First-principles data

crystal & system & theory & remark & E_em for electron capture at q = -1 (vertical, if radiative) [eV] \\
\hline
monoclinic hafnium dioxide & complex formed by Hf-site Mg and Hf-site Ti, net magnetization 1 μB (q = -1), 0 μB (q = -2) & DFT (r2SCAN) & one charge is never the lowest (negative U); such energies were too low in their lab check & 3.16 \\